GGA-PBE gives a (11$\bar{2}$0) slab of ordered Ta$_{0.5}$Nb$_{0.5}$N (P$\bar{6}$m2, no. 187) (4.4-Å-thick slab) a work function φ of 4.09 eV.
DFT-LDA predicts that the neutral O self-interstitial in ordered ZnSn$_{0.5}$Ge$_{0.5}$O$_{3}$ (R3, no. 146) (40-atom supercell, elemental reference states) (remark: doubtful: it includes the strain energy of another functional's geometry) has a defect formation energy of 1.34 eV.
When SiO2 (quartz, P3121) is measured, the mean surface energy is 0.78 J/m² (powder). vdW-DF gives a (0001) slab of α-quartz silica (9.2-Å-thick slab) a surface energy σ of 2.37 J/m².
Experimentally, ZnSe (phase not stated) has an ionisation energy of 6.82 eV (photothreshold). DFT-LDA gives the (10-10) surface of wurtzite ZnSe (P63mc) (10.3 Å film) a VBM depth below vacuum of 5.70 eV.